Computed values

V₅W₇ (C2/m, #12) by r2SCAN => volume-normalized absorption cross section of a small nanosphere in water (400–700 nm) 11 μm²/μm³, volume-normalized absorption cross section of a small nanosphere in water (700–1350 nm) 4.4 μm²/μm³
Y3GeS2 (Immm) by r2SCAN => closest Y–Ge contact distance 2.82 Å, closest Y–S contact distance 2.83 Å